ThHf2Fe9 (space group R3m) by r2SCAN meta-GGA -> highest magnetic moment on any atom 3.12 μB, spontaneous magnetization 1.29 T, Fermi-level spin polarization magnitude 33 %, energy of the lowest non-ferromagnetic order relative to the ferromagnetic state 32 meV per magnetic atom
barium manganese ruthenium hydride (BaMnRuH6) (space group Cc) by r2SCAN meta-GGA (remark: not an altermagnet) -> current spin polarization P (maximized over direction) 0.00 %, maximum altermagnetic spin splitting 0.00 eV, average altermagnetic spin splitting 0.000 eV